Calculated properties

1. Si(100) 2×1 with both atoms of every dimer bearing one H, etch step (*Si)SiCl3 + Cl(g) → *Si• + SiCl4(g) (Cl• breaking the last Si-Si back bond; once the site has reacted with 2 HCl), 1.18 nm² surface cell: HSE06-D3(BJ)//r2SCAN+rVV10 with a ωB97M-V cluster correction (remark: not checked against measurements; without the halogen atom's spin-orbit coupling) adsorption energy before reaction (negative if bound) -0.16 eV
2. α-cristobalite SiO2(101) at a hydroxyl coverage of 4.9 nm⁻² (one OH per silanol Si), reaction O-TaCl4* + H2 → O-TaHCl3* + HCl (co-reactant's ligand exchange; following O-H* + TaCl5 → O-TaCl4* + HCl; the grafted Ta is bonded to one O and one OH of the surface), 1.63 nm² supercell: rev-vdW-DF2//r2SCAN+rVV10 (remark: not checked against measurements) reactant adsorption energy (negative if bound) -0.10 eV, overall reaction energy ΔE (isolated reactants → isolated products) 1.42 eV, overall reaction energy at the most favourable site found (isolated reactants → isolated products) 1.27 eV, ΔE (separated reactants → adsorbed products, before desorption) 1.17 eV, desorption energy E_des of the gaseous product 0.25 eV
3. Ge(100)-2×1 with the dangling bond of every dimer atom saturated by one H, etch step (*Ge)2(*GeH)GeH + HBr(g) → (*Ge)(*GeH)GeHBr + *GeH (HBr breaking the Ge-Ge back bond), 1.28 nm² surface cell: rev-vdW-DF2//r2SCAN+rVV10 (remark: not checked against measurements) reactant adsorption energy (negative if bound) -0.22 eV, reaction energy from separated reactants to product -0.01 eV